Co₂InSb (P2₁, No. 4) by DFT (r2SCAN) => near-Fermi-level density of states (DOS, window half-width ≈ 0.2 eV) 0.401 states/eV per atom, DOS spin polarization near EF 1.93 %, largest local spin magnetic moment μ_spin 1.337 Bohr magnetons
Ca2In2O5 (Pmm2) by DFT-PBEsol => calculated band-gap energy 1.3 eV